Computed values

AgInS2 (space group P-4m2) by RPA@r2SCAN → ΔH_f -0.60 eV atom⁻¹
Al2ScGaN4 (space group Cm, no. 8) by RPA@r2SCAN → ΔH_f -1.22 eV atom⁻¹
NiPdZrSi2 (space group I-4m2, no. 119) by HSE06 → ΔH_f -0.87 eV atom⁻¹
W3Hf2CN4 (space group P3m1, no. 156) by PET-OMat-S (machine-learned potential) → ΔH_f -0.77 eV atom⁻¹